compound; space group; system; functional; remark; result
OsSi; No. 221; free-standing (100) slab, 1.91 nm thick,, thickness 13 atomic layers, two Si-terminated surfaces, T = 300 K, I ∥ [011]; PBEsol + non-self-consistent spin-orbit coupling on rescaled r2SCAN geometries; "not checked against measurements; functionals differ widely on its moments; run without spin, though it may be magnetic"; "ballistic electrical conductance per unit transverse length 13.8 G₀/nm; ballistic conductance per unit cross-sectional area 0.560 ×10¹⁵ S/m²; per-area ballistic conductance ratio (G/A)/(G/A)_bulk 1.64; conductivity normalised by its bulk value at the same constant τ 1.01"
Rh; No. 225; free-standing (100) slab, 1.14 nm thick,, 6 atomic planes, ordered array of 6.9 Cl adatoms per nm² on the upper surface, at 300 K, current flow in the [001] direction; r²SCAN; "not checked against measurements; magnetic here, unlike the bulk, perhaps spuriously; functionals differ widely on its moments"; "ballistic electrical conductance per unit transverse length 21.0 G₀/nm; ballistic conductance per unit cross-sectional area 1.42 ×10¹⁵ S/m²; per-area ballistic conductance ratio (G/A)/(G/A)_bulk 0.599; conductivity normalised by its bulk value at the same constant τ 0.372; majority-spin fraction of the ballistic conductance 52 %; G_bal/G_bal,clean along the same crystal direction 0.756"
ScAl; No. 221; free-standing (111) slab, 0.68 nm thick,, thickness 7 atomic layers, two Al-terminated surfaces, T = 300 K, I ∥ [101̄]; PBEsol on rescaled r2SCAN geometries; not checked against measurements; "ballistic conductance per unit width for a Fermi level shift of -0.2 eV 5.38 G₀/nm; ballistic conductance per unit width for a Fermi level shift of -0.1 eV 3.84 G₀/nm; ballistic conductance per unit width for a Fermi level shift of +0.1 eV 3.37 G₀/nm; ballistic conductance per unit width for a Fermi level shift of +0.2 eV 2.59 G₀/nm"
ZrSi2; Cmcm; free-standing 1.1 nm thick (001) film, 6 atomic layers, 300 K, current along [100]; PBEsol on rescaled r2SCAN geometries; not checked against measurements; "ballistic electrical conductance per unit transverse length 4.83 G₀/nm; ballistic conductance per unit cross-sectional area 0.343 ×10¹⁵ S/m²; per-area ballistic conductance ratio (G/A)/(G/A)_bulk 1.01; conductivity normalised by its bulk value at the same constant τ 0.846"
AuAl₂; No. 225; free-standing (110) slab, 1.49 nm thick,, conduction along [001] at 300 K, 7 atomic planes thick; RPBE on rescaled r2SCAN geometries; not checked against measurements; "ballistic conductance per unit width for a Fermi level shift of -0.2 eV 13.5 G₀/nm; ballistic conductance per unit width for a Fermi level shift of -0.1 eV 12.9 G₀/nm; ballistic conductance per unit width for a Fermi level shift of +0.1 eV 10.9 G₀/nm; ballistic conductance per unit width for a Fermi level shift of +0.2 eV 9.59 G₀/nm"
NbAs; I41md; free-standing 0.68 nm thick (112) film, 6 atomic layers, unlike faces with the top one Nb-terminated, with 3.2 N atoms/nm² adsorbed in an ordered layer on the top face, 300 K, current along [11-1]; r²SCAN; "not checked against measurements; magnetic here, unlike the bulk, perhaps spuriously; functionals differ widely on its moments; very sensitive to the Fermi level"; "ballistic electrical conductance per unit transverse length 0.785 G₀/nm; ballistic conductance per unit cross-sectional area 0.0895 ×10¹⁵ S/m²; per-area ballistic conductance ratio (G/A)/(G/A)_bulk 3.01; conductivity normalised by its bulk value at the same constant τ 1.94; majority-spin fraction of the ballistic conductance 53 %"
OsAl; No. 221; free-standing (100) slab, 0.75 nm thick,, thickness 5 atomic layers, two Al-terminated surfaces, T = 300 K, I ∥ [011]; PBEsol on rescaled r2SCAN geometries; not checked against measurements; "ballistic electrical conductance per unit transverse length 5.52 G₀/nm; ballistic conductance per unit cross-sectional area 0.572 ×10¹⁵ S/m²; per-area ballistic conductance ratio (G/A)/(G/A)_bulk 0.417; conductivity normalised by its bulk value at the same constant τ 0.416"
Nb₃Al; No. 223; free-standing (100) slab, 1.5 nm thick,, 11 atomic planes, top and bottom surfaces both Al/Nb-terminated, 300 K, in-plane transport along the more conductive <100> direction; r²SCAN; "not checked against measurements; magnetic here, unlike the bulk, perhaps spuriously; functionals differ widely on its moments"; "ballistic electrical conductance per unit transverse length 7.06 G₀/nm; ballistic conductance per unit cross-sectional area 0.366 ×10¹⁵ S/m²; per-area ballistic conductance ratio (G/A)/(G/A)_bulk 0.379; conductivity normalised by its bulk value at the same constant τ 0.199; majority-spin fraction of the ballistic conductance 49 %"
CuAl₂; No. 140; free-standing (101) slab, 0.75 nm thick,, 12-atomic-layer slab, both surfaces Al-terminated, unrelaxed spacing of 0.34 Å to the subsurface Cu layer, ordered O adlayer (4.3 atoms/nm²) on the top surface, T = 300 K, transport along [010]; RPBE on rescaled r2SCAN geometries; not checked against measurements; "ballistic electrical conductance per unit transverse length 4.42 G₀/nm; ballistic conductance per unit cross-sectional area 0.448 ×10¹⁵ S/m²; per-area ballistic conductance ratio (G/A)/(G/A)_bulk 0.475; conductivity normalised by its bulk value at the same constant τ 0.273; G_bal/G_bal,clean along the same crystal direction 0.675"
Ta₂Si; No. 140; free-standing (110) slab, 0.73 nm thick,, 7 atomic layers thick, terminated on each side by Ta 0.75 Å above the next Si plane before relaxation, current in the [11̄1̄] direction at 300 K; PBEsol + non-self-consistent spin-orbit coupling on rescaled r2SCAN geometries; not checked against measurements; "ballistic electrical conductance per unit transverse length 4.43 G₀/nm; ballistic conductance per unit cross-sectional area 0.475 ×10¹⁵ S/m²; per-area ballistic conductance ratio (G/A)/(G/A)_bulk 1.61; conductivity normalised by its bulk value at the same constant τ 1.58"
Al3Ir; P63/mmc; free-standing 0.39 nm thick (0001) film, 3 atomic layers, both faces Al-terminated and cut 1.32 Å above the next Al/Ir layer, 300 K, current along [1-100]; r²SCAN; "not checked against measurements; magnetic here, unlike the bulk, perhaps spuriously; another spin state competes"; "ballistic electrical conductance per unit transverse length 3.26 G₀/nm; ballistic conductance per unit cross-sectional area 0.653 ×10¹⁵ S/m²; per-area ballistic conductance ratio (G/A)/(G/A)_bulk 2.79; conductivity normalised by its bulk value at the same constant τ 2.35; majority-spin fraction of the ballistic conductance 69 %"
Os₂Al₃; No. 139; free-standing (110) slab, 0.22 nm thick,, 1 atom thick, at 300 K, current in the [11̄0] direction; r²SCAN; "not checked against measurements; magnetic here, unlike the bulk, perhaps spuriously"; "ballistic electrical conductance per unit transverse length 3.25 G₀/nm; ballistic conductance per unit cross-sectional area 1.15 ×10¹⁵ S/m²; per-area ballistic conductance ratio (G/A)/(G/A)_bulk 2.05; conductivity normalised by its bulk value at the same constant τ 2.24; majority-spin fraction of the ballistic conductance 42 %"
Cu; No. 225; free-standing (110) slab, 1.14 nm thick,, 9 atomic planes, ordered array of 5.5 N adatoms per nm² on the upper surface, at 300 K, current flow in the [001] direction; RPBE on rescaled r2SCAN geometries; not checked against measurements; "ballistic conductance per unit width for a Fermi level shift of -0.2 eV 7.47 G₀/nm; ballistic conductance per unit width for a Fermi level shift of -0.1 eV 8.64 G₀/nm; ballistic conductance per unit width for a Fermi level shift of +0.1 eV 8.49 G₀/nm; ballistic conductance per unit width for a Fermi level shift of +0.2 eV 9.05 G₀/nm"
WC; No. 187; free-standing (112̄0) slab, 3.06 nm thick,, conduction along [11̄00] at 300 K, 21 atomic planes thick; PBEsol + non-self-consistent spin-orbit coupling on rescaled r2SCAN geometries; "not checked against measurements; functionals differ widely on its moments"; "ballistic electrical conductance per unit transverse length 10.6 G₀/nm; ballistic conductance per unit cross-sectional area 0.270 ×10¹⁵ S/m²; per-area ballistic conductance ratio (G/A)/(G/A)_bulk 0.908; conductivity normalised by its bulk value at the same constant τ 0.705"
TiSi₂; No. 70; free-standing (010) slab, 1.24 nm thick,, a < b < c, 18 atomic layers thick, both surfaces Si-terminated and cut 0.72 Å above the next Ti layer, ordered O adlayer of 4.9 atoms/nm² on the top surface, transport along [101̄] at 300 K; r²SCAN; not checked against measurements; "ballistic conductance per unit width for a Fermi level shift of -0.2 eV 6.94 G₀/nm; ballistic conductance per unit width for a Fermi level shift of -0.1 eV 7.22 G₀/nm; ballistic conductance per unit width for a Fermi level shift of +0.1 eV 6.14 G₀/nm; ballistic conductance per unit width for a Fermi level shift of +0.2 eV 5.73 G₀/nm"
Pd₂Al₃; No. 164; free-standing (0001) slab, 2.06 nm thick,, 20 atomic layers thick, terminated on each side by Al 1.02 Å above the next Pd plane before relaxation, current in the [11̄00] direction at 300 K; RPBE on rescaled r2SCAN geometries; not checked against measurements; "ballistic conductance per unit width for a Fermi level shift of -0.2 eV 15.5 G₀/nm; ballistic conductance per unit width for a Fermi level shift of -0.1 eV 14.1 G₀/nm; ballistic conductance per unit width for a Fermi level shift of +0.1 eV 13.9 G₀/nm; ballistic conductance per unit width for a Fermi level shift of +0.2 eV 13.9 G₀/nm"
Re; No. 194; free-standing (101̄1) slab, 1.9 nm thick,, 18-atomic-layer slab, Re termination on both sides, each cut 0.35 Å above the adjacent layer, 300 K, current ∥ [112̄3̄]; r²SCAN; not checked against measurements; "ballistic conductance per unit width for a Fermi level shift of -0.2 eV 18.6 G₀/nm; ballistic conductance per unit width for a Fermi level shift of -0.1 eV 18.4 G₀/nm; ballistic conductance per unit width for a Fermi level shift of +0.1 eV 15.9 G₀/nm; ballistic conductance per unit width for a Fermi level shift of +0.2 eV 16.7 G₀/nm"
PtAl; P213; free-standing 3.9 nm thick (100) film, 32 atomic layers, both faces Al/Pt-terminated and cut 0.92 Å above the next Al/Pt layer, 300 K, current along the less conductive in-plane <100> axis; PBEsol on rescaled r2SCAN geometries; not checked against measurements; "ballistic electrical conductance per unit transverse length 8.16 G₀/nm; ballistic conductance per unit cross-sectional area 0.162 ×10¹⁵ S/m²; per-area ballistic conductance ratio (G/A)/(G/A)_bulk 0.777; conductivity normalised by its bulk value at the same constant τ 0.758"
Nb; No. 229; free-standing (110) slab, 1.17 nm thick,, 5 atomic planes, ordered array of 6.4 H adatoms per nm² on the upper surface, at 300 K, current flow in the [11̄1̄] direction; PBEsol on rescaled r2SCAN geometries; not checked against measurements; "ballistic electrical conductance per unit transverse length 17.9 G₀/nm; ballistic conductance per unit cross-sectional area 1.19 ×10¹⁵ S/m²; per-area ballistic conductance ratio (G/A)/(G/A)_bulk 0.623; conductivity normalised by its bulk value at the same constant τ 0.447; G_bal/G_bal,clean along the same crystal direction 0.862"
W₂N; No. 141; free-standing (001) slab, 0.79 nm thick,, 12 atomic layers, W planes terminating both faces, slab boundary 0.14 Å above the next N layer, 300 K, current along the in-plane ⟨100⟩ axis of higher conductance; PBEsol + non-self-consistent spin-orbit coupling on rescaled r2SCAN geometries; not checked against measurements; "ballistic electrical conductance per unit transverse length 7.49 G₀/nm; ballistic conductance per unit cross-sectional area 0.741 ×10¹⁵ S/m²; per-area ballistic conductance ratio (G/A)/(G/A)_bulk 0.833; conductivity normalised by its bulk value at the same constant τ 0.845"
MoSi2; I4/mmm; free-standing 2.94 nm thick (110) film, 13 atomic layers, with 5.6 O atoms/nm² adsorbed in an ordered layer on the top face, 300 K, current along [1-1-1]; PBEsol on rescaled r2SCAN geometries; not checked against measurements; "ballistic conductance per unit width for a Fermi level shift of -0.2 eV 6.51 G₀/nm; ballistic conductance per unit width for a Fermi level shift of -0.1 eV 6.52 G₀/nm; ballistic conductance per unit width for a Fermi level shift of +0.1 eV 9.65 G₀/nm; ballistic conductance per unit width for a Fermi level shift of +0.2 eV 10.0 G₀/nm"
TaN; No. 225; free-standing (110) slab, 0.78 nm thick,, conduction along [001] at 300 K, 5 atomic planes thick; r²SCAN; "not checked against measurements; magnetic here, unlike the bulk, perhaps spuriously"; "ballistic electrical conductance per unit transverse length 8.84 G₀/nm; ballistic conductance per unit cross-sectional area 0.881 ×10¹⁵ S/m²; per-area ballistic conductance ratio (G/A)/(G/A)_bulk 0.593; conductivity normalised by its bulk value at the same constant τ 0.318; majority-spin fraction of the ballistic conductance 48 %"
Pt₂Si; No. 139; free-standing (112) slab, 1.22 nm thick,, conduction along [111̄] at 300 K, 6 atomic planes thick; PBEsol + non-self-consistent spin-orbit coupling on rescaled r2SCAN geometries; not checked against measurements; "ballistic electrical conductance per unit transverse length 7.69 G₀/nm; ballistic conductance per unit cross-sectional area 0.489 ×10¹⁵ S/m²; per-area ballistic conductance ratio (G/A)/(G/A)_bulk 0.646; conductivity normalised by its bulk value at the same constant τ 0.476"
Al₃Zr; No. 139; free-standing (001) slab, 1.94 nm thick,, D0₂₃ structure, 13 atomic layers, Al-terminated on both faces with the cut 2.14 Å above the next Al/Zr layer, 300 K, current along [110]; RPBE on rescaled r2SCAN geometries; not checked against measurements; "ballistic conductance per unit width for a Fermi level shift of -0.2 eV 10.0 G₀/nm; ballistic conductance per unit width for a Fermi level shift of -0.1 eV 11.8 G₀/nm; ballistic conductance per unit width for a Fermi level shift of +0.1 eV 13.7 G₀/nm; ballistic conductance per unit width for a Fermi level shift of +0.2 eV 13.7 G₀/nm"